At the r²SCAN level, MgTa11Si24 (C2) shows a shear modulus of 141 GPa and a Young's modulus E of 336 GPa.
At the r²SCAN level, Fe48Sn15Zn (#42) shows a maximum local moment m_max of 2.82 μ_B, a magnetization of 1.65 T, a magnitude of the spin polarization at the Fermi level of 20 % and an energy gain of the FM state over the most stable alternative spin configuration of 35 meV per magnetic atom.
At the r²SCAN level, AgCuSnTe4Zn (#82) shows a shear modulus of 20 GPa and a Young's modulus E of 52 GPa.
According to r²SCAN, GaNiSn5Y2 (#38) has a shear modulus of 42 GPa and a Young's modulus E of 106 GPa.